* hydroxylated monoclinic HfO2(-111) with terminal and bridging OH densities of 2.3 and 2.3 nm⁻² respectively, band of the rock of CH3 bonded to C (mixed with the rock of CH2 bonded to two C; twist of CH2 bonded to two C; one mode per cell) at the reacting site after the step O-H* + Ru(EtCp)(dmpd) → O-Ru(EtCp)* + Hdmpd (dmpd = 2,4-dimethylpentadienyl), 1.3 nm² cell: r²SCAN+rVV10 (remark: not checked against measurements; the product may have lower forms) infrared intensity (per cell, field normal to the surface) 0.1 km/mol
* hydroxylated monoclinic ZrO2(-111), with 4.5 bridging OH per nm², N atom (bonded to 2 C and Sn; one of 2 alike) of intact adsorbed Sn(NMe2)4, coverage 0.75 per nm²: PBEsol ΔSCF on r²SCAN+rVV10 geometries (remark: its lab check passed, but had no case like this; a bond of the surface opens) core-level N 1s binding energy (from the vacuum level of the adsorbate-free surface, calibrated to one measured line) 402.28 eV
* extra Ni atom in OSG (SiCOH) in which one quarter of the bridges are CH2, charge 0, mean over cells' lowest sites: DD-PBE0 on r²SCAN geometries (remark: not checked against measurements; the glass is a bond-switching model) solution energy (against a free Ni atom) 0.06 eV
* (001) facet of CuCl2, reaction Cu(SMe2)2* + 2 Cl* → Cu vacancy + CuCl2(SMe2)2(g) at a top Cu atom (originally bonded to 4 Cl), 1.67 nm² cell: r²SCAN+rVV10 (remark: not checked against measurements; a lower magnetic state may exist; a state may be metastable) desorption energy of the etch product 2.04 eV
* bare (010) surface of NiSi (space group Pnma, b < a and b < c), Si atom (bonded to 4 I, and to Si of the surface) of intact adsorbed SiI4, coverage 0.89 per nm²: PBEsol ΔSCF on r²SCAN+rVV10 geometries (remark: its lab check passed, but had no case like this; the thin slab distorts; the surface is metastable, as it has a lower form; partly dissociated, with a bond stretched by over 18%; at best metastable, as a reacted form is lower) core-level Si 2p3/2 binding energy (from the Fermi level, calibrated to one measured line) 100.86 eV, core-level Si 2p3/2 binding-energy shift (relative to the substrate's own line) 1.09 eV
* reaction Al(CH3CH(CH2)CH3)3* → Al(CH3CH(CH2)CH3)2* + CH3CH(CH2)CH3* on Al-terminated θ-CuAl2(001) precovered with 7.1 Cl per nm², 1.83 nm² cell: optB88-vdW//rev-vdW-DF2 (remark: the same calculation in rev-vdW-DF2 missed its lab check on clean surfaces' barriers; the surface itself rearranges; the layer rearranges into a higher form than its reference, and a lower one may exist; any barrier to entering the layer is left out) energy of the transition state relative to the gas-phase reactant -0.43 eV
* reaction Co(acac)2* → Co(CH3C(O)CHC(CH2)O)(acac)* + H* on Co/Si-terminated CoSi(100) precovered with 1.9 acac per nm², 1.56 nm² cell, acac: acetylacetonate: RPBE//rev-vdW-DF2 (remark: any barrier to entering the layer is left out) energy of the transition state relative to the gas-phase reactant 2.88 eV
* neutral complex [Mn(C6H5O7)(H2O)3] in water, octahedral, quintet, ligand bound by 1 alcohol O and 2 carboxyl O, protonated at carboxyl O; ligand, in any protonation state: citrate: ωB97M-V/SMD//B3LYP-D4 with no outer waters intrinsic atomic orbital charge on Mn 1.68 e, intrinsic atomic orbital charge on the citrate ligand -2.08 e, mean intrinsic atomic orbital charge per water ligand 0.14 e, intrinsic atomic orbital charge on the most positive H 0.452 e, spin population on Mn 3.88
* alpha-quartz SiO2, zirconium–carbon complex (Zr(Si)–C(Si)), charge +1, spin 1/2, about C1 symmetry, nucleus: Si with 4 O at 1.60 to 1.63 Å, 3.4 Å from the atom with the most spin: DD-PBE0 on HSE06 geometries net spin on the atom (in its Voronoi cell) -0.001 electrons
* polar orthorhombic (Pca21) ZrO2 with Zn on 3.12% of the cation sites and Mo on 3.12% of the cation sites, stress-free, one quasi-random Zr30ZnMoO64 cell, uniform polarization reversal through the tetragonal structure: r²SCAN+rVV10 mean travel of the anions relative to the cations 0.560 Å, effective charge of an anion over its travel -1.98 e
* In-Ga-Zn oxide (amorphous, 1:2:1 metal atomic ratio), O atom (bonded to 2 In and 2 Zn; 2.60 Å from the defect) at an O vacancy (charge 0; the missing O was bonded to 1 In and 2 Ga; nearest metals Ga at 1.5 Å, Ga at 1.8 Å, In at 2.9 Å, In at 2.9 Å and Zn at 3.2 Å): r2SCAN (remark: such values missed their lab check; a learned potential made the glass) quadrupole coupling C_Q of ¹⁷O 2.62 MHz, field-gradient asymmetry η 0.23
* OH on EtCp-precovered Rh(111) (1.9 EtCp/nm²), 1.57 nm² cell: r²SCAN+rVV10//rev-vdW-DF2 (remark: the same calculation in rev-vdW-DF2 missed its lab check on clean surfaces; the slab's lower magnetic state isn't used) formation energy (against H2O(g) and H2(g)) -0.16 eV
* aqueous-phase reaction of HF2⁻ and NH4⁺ with the silicon cluster model SiH2(OH)-SiH3 that breaks the Si–Si bond, 3 further explicit waters, etchant at 1 mol/L, its parts already together, associative path: DLPNO-CCSD(T)/CBS//B3LYP-D4 plus ωB97M-V/SMD solvation (remark: this method missed its lab check; rough, as its top isn't a saddle) Gibbs energy barrier at 25 °C (largest rise from the reactants or any minimum reached first) 80.1 kJ/mol, log10 of the Eyring rate per bond in s⁻¹ (25 °C, 1 mol/L of preassociated etchant) -1.2
* amorphous In-Ga-Zn oxide (In:Ga:Zn = 1:1:2), Ga atom (neighbours O at 1.91, 1.92, 1.95 and 1.96 Å; H at 1.66 Å; nearest metal Ga at 3.17 Å; 1.66 Å from the defect) at interstitial H (charge -1; as H on metal; nearest metals Ga at 1.7 Å, In at 1.9 Å, Zn at 2.8 Å, Zn at 2.9 Å and Zn at 3.2 Å): LAK ΔSCF on r²SCAN geometries (remark: not checked against measurements; a learned potential made the glass; usually not the lowest form at this charge; without the cell's charged background, about 0.2 eV higher per unit of positive charge) core-level Ga 2p binding-energy shift (relative to its element's mean in the defect-free film) -0.04 eV
* In on Si's site near the interface of amorphous SiO2 on amorphous InGaZnO4, 5.8 Å into the amorphous SiO2 from interface 2, at a site bonded to 4 O: r2SCAN (remark: one site in one model; involves a charge at which the stack's own anions bond to each other; not converged with the cell's size; the same calculation in HSE06 missed its lab check) effective correlation energy U (charge +1) 0.59 eV, effective correlation energy U (charge 0) -0.79 eV
* nitrogen interstitial near the heterointerface of an amorphous HfO2 film on amorphous In3GaZn2O8, 0.6 Å into the amorphous In3GaZn2O8 from interface 2, bonded to 2 O at charge +3, bonded to 2 Hf + 1 In + 1 O at charge -1: HISS (remark: one site in one model; a metastable level in HSE06; the glass itself may hold the carrier; includes a wider rearrangement of the stack; not converged with the cell's size; the same calculation in HSE06 missed its lab check) transition level above valence band of amorphous In3GaZn2O8 (+2/0) 2.52 eV
* pristine Ti(0001), ordered monolayer of the amine C10H6F17N (R-NH2 → RNH2*, R = 1H,1H,2H,2H-perfluorodecyl), 2.25 molecules per nm², 1 per cell: rev-vdW-DF2 (remark: this kind of calculation missed its lab check; r2SCAN+rVV10's magnetism here may be an artefact; without spin, though the layer may be magnetic) monolayer thickness (from the uncoated surface's top atom to the molecules', not counting H) 11.1 Å
* zinc-blende ZnS (F-43m), interstitial Mn, with the pure elements as reservoirs: HSE06 (remark: a lower state may be missing; a hybrid suits this metal reservoir poorly; not checked against measurements) formation energy with Fermi level in mid gap 0.99 eV, most stable charge with Fermi level in mid gap 2 e, formation energy with Fermi level at valence band top (charge +2) -2.39 eV, formation energy with Fermi level at valence band top (charge +1) -0.07 eV
* a-In-Ga-O (cation ratio In:Ga = 1:5), O atom (bonded to 1 In and 2 Ga; 2.66 Å from the defect) at interstitial H (charge -1; as H on metal; nearest metals Ga at 1.5 Å, In at 2.2 Å, Ga at 2.7 Å, Ga at 3.1 Å and Ga at 3.2 Å): r2SCAN (remark: not checked against measurements; a learned potential made the glass; usually not the lowest form at this charge; without the cell's charged background, about 0.2 eV higher per unit of positive charge; with the core hole its sign may differ) initial-state O 1s binding-energy shift (relative to its element's mean in the defect-free film) -0.69 eV, initial-state O 1s binding-energy shift (relative to the same atom without the defect) -0.12 eV
* bare NiO(100), reaction Ni* + 2 HCl(g) + PMe3(g) → Ni vacancy holding 2 H + NiCl2(PMe3)(g) at a top Ni atom (originally bonded to 5 O), 1.38 nm² cell: RPBE//r²SCAN+rVV10 (remark: not checked against measurements; a structure isn't fully relaxed; another spin state is close in energy) overall reaction energy per atom removed -1.45 eV
* TiB2 (P6/mmm), Hf impurity, rich limits set by the pure elements or spontaneous vacancies, ignoring other compounds: PBEsol on r²SCAN geometries (remark: the same calculation in r2SCAN missed its lab check; may not be converged with the cell's size; this route is in doubt) equilibrium activation energy of diffusion by Ti vacancies, from its most stable site (Ti-rich) 12.28 eV, equilibrium activation energy of diffusion by Ti vacancies, from its most stable site (B-rich) 8.89 eV
* [Bi(C6H4O7)(H2O)3]⁻(aq), distorted pentagonal pyramidal, singlet, ligand bound by 1 alcohol O and 2 carboxyl O; ligand, in any protonation state: citrate: B3LYP-D4/C-PCM with no outer waters bond length from Bi to the ligand's alcohol O 2.113 Å, shortest bond length from Bi to the ligand's carboxyl O 2.291 Å, longest bond length from Bi to the ligand's carboxyl O 2.378 Å, shortest bond length from Bi to water 2.531 Å, longest bond length from Bi to water 2.665 Å
* a-Ga-Zn-O (cation ratio Ga:Zn = 5:1), O atom (bonded to 1 Ga and 2 Zn; 3.01 Å from the defect) at interstitial H (charge -1; as H on metal; nearest metals Ga at 1.6 Å, Zn at 2.0 Å, Ga at 3.1 Å, Zn at 3.1 Å and Zn at 3.2 Å): HSE06 on r²SCAN geometries (remark: such values missed their lab check; a learned potential made the glass; usually not the lowest form at this charge; includes a lasting rearrangement of the glass) quadrupole coupling C_Q of ¹⁷O 5.06 MHz
* decomposition of adsorbed Ni(CH3N(CH2)CH2CH2N(CH3)CH3) to an adsorbed Ni atom and adsorbed CH3N(CH2)CH2CH2N(CH3)CH3 on the Al-terminated (100) surface of NiAl: RPBE//rev-vdW-DF2 (remark: this method puts whole depositions too far uphill) reaction energy (each species adsorbed separately) 0.32 eV
* an O vacancy with added F near the interface of SiO2 on Si0.75Ge0.25(001) strained to Si, 0.3 Å into the Si0.75Ge0.25 from interface 1: HSE06 (remark: one site in one model; not checked against measurements) binding energy (positive if bound) relative to a free F atom (charge 0 before and after) 4.13 eV, binding energy (positive if bound) relative to a free F atom (Fermi level at the VBM of Si0.75Ge0.25) 4.88 eV, binding energy (positive if bound) relative to a free F atom (Fermi level at mid-gap of Si0.75Ge0.25) 4.42 eV, binding energy (positive if bound) relative to a free F atom (Fermi level at the CBM of Si0.75Ge0.25) 4.44 eV
* P on Si's site near the interface of SiO2 on Si(001), 2.7 Å into the Si from interface 1: TASK (remark: one site in one model; includes a wider rearrangement of the stack; the same calculation in HSE06 missed its lab check) transition level above valence band of Si (+1/0) 0.42 eV
* a-In-Zn-O (cation ratio In:Zn = 2:1), O atom (bonded to 2 In and 2 Zn; 3.24 Å from the defect) at interstitial H (charge -1; as H on metal; nearest metals Zn at 1.6 Å, Zn at 2.2 Å, Zn at 2.7 Å, In at 2.8 Å and Zn at 3.0 Å): LAK on r²SCAN geometries (remark: such values missed their lab check; a learned potential made the glass; usually not the lowest form at this charge; includes a lasting rearrangement of the glass) quadrupole coupling C_Q of ¹⁷O -2.66 MHz
* amorphous In-Ga-Zn oxide (In:Ga:Zn = 5:1:3), In atom (bonded to 6 O; 3.89 Å from the defect) at an O vacancy holding one H (charge +1; as H on metal; the missing O was bonded to 2 In and 2 Zn; nearest metals Zn at 1.9 Å, Zn at 2.0 Å, In at 2.2 Å, In at 2.4 Å and Ga at 3.3 Å): r2SCAN (remark: such values missed their lab check, which had only other elements; a learned potential made the glass) quadrupole coupling C_Q of ¹¹⁵In 102 MHz, field-gradient asymmetry η 0.49
* amorphous In-Ga-Zn oxide (In:Ga:Zn = 3:2:1), O atom (bonded to 3 In and 1 Ga; 3.97 Å from the defect) at interstitial H (charge -1; as a hydroxyl; nearest metals Ga at 2.3 Å, Zn at 2.6 Å, In at 2.7 Å, Ga at 2.7 Å and Ga at 3.0 Å): r2SCAN (remark: not checked against measurements; a learned potential made the glass; it may ionize in a larger cell; metals trap two of the electrons, and in HSE06 such forms are almost never as stable as charge +1; without the cell's charged background, about 0.2 eV higher per unit of positive charge; with the core hole its sign may differ) initial-state O 1s binding-energy shift (relative to its element's mean in the defect-free film) 0.45 eV, initial-state O 1s binding-energy shift (relative to the same atom without the defect) 0.20 eV
* antipolar orthorhombic (Pbca) ZrO2 with Si on 3.12% of the cation sites and Ce on 3.12% of the cation sites, stress-free, one quasi-random Zr30SiCeO64 cell: r²SCAN+rVV10 mean Bader charge of Si 3.27 e, mean Bader charge of Zr 2.69 e, mean Bader charge of Ce 2.41 e, mean Bader charge of O -1.35 e
* otherwise H-covered InN(0001), reaction H2O(g) + C2H5* → OH* + C2H6(g) (exchange with a surface group; the molecule's H atom bonds to the surface group's C atom, and the rest of the molecule stays on the surface) at a surface In atom, H on three top atoms in four, a neighbouring In bears H, 1.30 nm² cell: r²SCAN+rVV10 H-C distance at the transition state (a bond that the reaction forms) 1.41 Å, O-H distance at the transition state (a bond that the reaction breaks) 1.26 Å, In-C distance at the transition state (a bond that the reaction breaks) 2.39 Å, lower bound on the transition state's imaginary frequency 1227 cm-1
* Re (P63/mmc), Zn impurity: RPBE on r²SCAN geometries (remark: the same calculation in r2SCAN missed its lab check on differences between solutes) equilibrium activation energy of diffusion by vacancies, from its most stable site 4.65 eV